Within BEEF-vdW on rev-vdW-DF2 geometries, an ordered monolayer of the thiol C4H10S (R-SH → RS* + H*, R = butyl, H* on a surface anion) on clean (111) facet of Cu2O (remark: this kind of calculation missed its lab check; a non-stoichiometric surface may be more stable; at one density or more, the molecules pull a cation off the surface, and may etch it; at one density or more, includes a rearrangement of the surface) is found to have a packing density with the lowest energy per molecule (out of 3.23 and 4.84) of 3.23 molecules/nm².